Simulation summary

fluorinated α-Al2O3(0001), with 15.3 F per nm², top Al atom (originally bonded to 3 O and 3 F) carrying 3 NH2 (the surface has 3 F fewer), 1.37 nm² cell / r²SCAN+rVV10 / Bader charge of the Al atom 2.56 e / total Bader charge of the ligands -2.42 e / outward displacement of the Al atom 0.16 Å / length of the Al atom's shortest bond to the surface 2.00 Å / number of the Al atom's remaining bonds to the surface 3